With r²SCAN+rVV10, we obtain for a 6-atom Mo cluster on bare θ-TaN(0001), ending in Ta (lowest form found, unreacted with the surface) (remark: this method missed its lab check; a larger cell may hold a lower, longer shape; the program warned about an electronic state; the slab's magnetism may be an artefact) a −E_form per atom of the adsorbed cluster, relative to isolated adatoms (positive = stable) of 0.41 eV, a single-atom removal energy, referenced to an isolated adatom on the surface of 0.54 eV, a formation energy per atom with respect to bulk metal of 0.60 eV, a per-atom atomisation energy of the adsorbed cluster into gas-phase atoms, leaving the clean slab of 5.39 eV, an E_4 + E_2 − EN (adsorbed clusters, N the total number of atoms) of 0.03 eV and an E_3 + E_3 − EN (adsorbed clusters, N the total number of atoms) of 0.44 eV. Calculations on Pd_2 on 2D hexagonal BN (monolayer) (lowest-energy structure found, unreacted with the surface) with r²SCAN+rVV10 (remark: this method missed its lab check) yield a −E_form per atom of the adsorbed cluster, relative to isolated adatoms (positive = stable) of 0.27 eV, a single-atom removal energy, referenced to an isolated adatom on the surface of 0.53 eV and a per-atom atomisation energy of the adsorbed cluster into gas-phase atoms, leaving the clean slab of 1.56 eV. With RPBE, we obtain for a 4-atom Au cluster on the bare ZrN(100) surface (lowest-energy structure found, unreacted with the surface) (remark: the same calculation in r2SCAN+rVV10 missed its lab check) a −E_form per atom of the adsorbed cluster, relative to isolated adatoms (positive = stable) of -0.09 eV, a single-atom removal energy, referenced to an isolated adatom on the surface of -0.06 eV, a formation energy per atom with respect to bulk metal of -0.10 eV, a per-atom atomisation energy of the adsorbed cluster into gas-phase atoms, leaving the clean slab of 2.56 eV and an E_2 + E_2 − EN (adsorbed clusters, N the total number of atoms) of -0.05 eV. Calculations on Ta3 supported on 4H-SiC(0001) with one H bonded to every surface Si atom (lowest-energy motif found, surface reactions not excluded) with GGA-PBEsol (remark: the same calculation in r2SCAN+rVV10 missed its lab check; it reacts with the surface, and a lower structure may well be missing) yield a −E_form per atom of the adsorbed cluster, relative to isolated adatoms (positive = stable) of 1.90 eV, a formation energy per atom with respect to bulk metal of 2.46 eV and a per-atom atomisation energy of the adsorbed cluster into gas-phase atoms, leaving the clean slab of 6.47 eV. With rev-vdW-DF2, we obtain for tantalum cluster (n = 3) on a monolayer MoS2 support (lowest-energy structure found, unreacted with the surface) (remark: the same calculation in r2SCAN+rVV10 missed its lab check; rests on an intact structure that is metastable against reacting with the surface) a −E_form per atom of the adsorbed cluster, relative to isolated adatoms (positive = stable) of 2.04 eV, a formation energy per atom with respect to bulk metal of 3.09 eV and a per-atom atomisation energy of the adsorbed cluster into gas-phase atoms, leaving the clean slab of 5.17 eV. With GGA-PBEsol, we obtain for Al_4 on TiN(111) whose next N layer is fully replaced by O (lowest-energy structure found, unreacted with the surface) (remark: the same calculation in r2SCAN+rVV10 missed its lab check; a larger cell may hold a lower, longer shape; an idealized termination) a −E_form per atom of the adsorbed cluster, relative to isolated adatoms (positive = stable) of -0.08 eV, a single-atom removal energy, referenced to an isolated adatom on the surface of 0.08 eV, a formation energy per atom with respect to bulk metal of 0.16 eV, a per-atom atomisation energy of the adsorbed cluster into gas-phase atoms, leaving the clean slab of 3.65 eV and an E_2 + E_2 − EN (adsorbed clusters, N the total number of atoms) of 0.02 eV. With RPBE, we obtain for Ni2 cluster on Co(0001) (lowest-energy structure found, unreacted with the surface) (remark: the same calculation in r2SCAN+rVV10 missed its lab check) a −E_form per atom of the adsorbed cluster, relative to isolated adatoms (positive = stable) of 0.14 eV, a single-atom removal energy, referenced to an isolated adatom on the surface of 0.28 eV, a formation energy per atom with respect to bulk metal of 0.72 eV and a per-atom atomisation energy of the adsorbed cluster into gas-phase atoms, leaving the clean slab of 3.42 eV. With GGA-PBEsol, we obtain for Ru3 cluster on Ag(111) (lowest-energy structure found, unreacted with the surface) (remark: the same calculation in r2SCAN+rVV10 missed its lab check) a −E_form per atom of the adsorbed cluster, relative to isolated adatoms (positive = stable) of 1.74 eV, a single-atom removal energy, referenced to an isolated adatom on the surface of 2.75 eV, a formation energy per atom with respect to bulk metal of 2.98 eV and a per-atom atomisation energy of the adsorbed cluster into gas-phase atoms, leaving the clean slab of 4.79 eV. With r²SCAN+rVV10, we obtain for a 5-atom Ta cluster on monolayer WS2 (lowest form found, unreacted with the surface) (remark: this method missed its lab check) a −E_form per atom of the adsorbed cluster, relative to isolated adatoms (positive = stable) of 2.91 eV, a formation energy per atom with respect to bulk metal of 3.05 eV and a per-atom atomisation energy of the adsorbed cluster into gas-phase atoms, leaving the clean slab of 5.26 eV. With rev-vdW-DF2, we obtain for ruthenium cluster (n = 6) on a monolayer MoSe2 support (lowest-energy structure found, unreacted with the surface) (remark: the same calculation in r2SCAN+rVV10 missed its lab check; its magnetic state differs between methods) a −E_form per atom of the adsorbed cluster, relative to isolated adatoms (positive = stable) of 1.60 eV, a single-atom removal energy, referenced to an isolated adatom on the surface of 2.46 eV, a formation energy per atom with respect to bulk metal of 2.76 eV, a per-atom atomisation energy of the adsorbed cluster into gas-phase atoms, leaving the clean slab of 4.40 eV and an E_3 + E_3 − EN (adsorbed clusters, N the total number of atoms) of 4.03 eV. Calculations on a 5-atom molybdenum cluster supported on monolayer SnS2 in the 1T phase (lowest-energy structure found, unreacted with the surface) with GGA-PBEsol (remark: the same calculation in r2SCAN+rVV10 missed its lab check; a much lower form may have been missed; a larger cell may hold a lower, longer shape; rests on an intact structure that is metastable against reacting with the surface) yield a −E_form per atom of the adsorbed cluster, relative to isolated adatoms (positive = stable) of 0.16 eV, a single-atom removal energy, referenced to an isolated adatom on the surface of -0.64 eV, a formation energy per atom with respect to bulk metal of 1.95 eV and a per-atom atomisation energy of the adsorbed cluster into gas-phase atoms, leaving the clean slab of 5.17 eV. With GGA-PBEsol, we obtain for Ru5 cluster on Mo(110) (lowest-energy structure found, unreacted with the surface) (remark: the same calculation in r2SCAN+rVV10 missed its lab check) a −E_form per atom of the adsorbed cluster, relative to isolated adatoms (positive = stable) of 0.13 eV, a single-atom removal energy, referenced to an isolated adatom on the surface of 0.15 eV, a formation energy per atom with respect to bulk metal of 0.44 eV, a per-atom atomisation energy of the adsorbed cluster into gas-phase atoms, leaving the clean slab of 7.33 eV and an E_3 + E_2 − EN (adsorbed clusters, N the total number of atoms) of 0.35 eV.